- pristine Cu(111), reaction HfCp(NMe2)3 → Hf(C5H5)(NMe2)2* + NMe2* (HfCp(NMe2)3 = (cyclopentadienyl)tris(dimethylamido)hafnium) at a full inhibitor layer of methanesulfonic acid (bound by MeSO3H → CH3SO3* + ½ H2; 5.4 per nm²), lateral cell area 1.48 nm², under 10 Pa of gas: transition-state theory on optB88-vdW//r2SCAN+rVV10 (remark: not checked against measurements; a lower path may exist; a surface atom is drawn up, over an unknown barrier; an inhibitor lifts off the surface, over an unknown barrier; an unconfirmed saddle; includes a rearrangement of the surface; the inhibitors move aside, over an unknown barrier; the product can fall back, so it assumes a further step that takes 1 s; the reference layer relaxed to a lower form; with estimated vibrations) common logarithm of the net per-site reaction rate in s⁻¹ at 150 °C, competition from other reactions ignored -16.4, common logarithm of the net per-site reaction rate in s⁻¹ at 250 °C, competition from other reactions ignored -16.5, common logarithm of the net per-site reaction rate in s⁻¹ at 350 °C, competition from other reactions ignored -16.6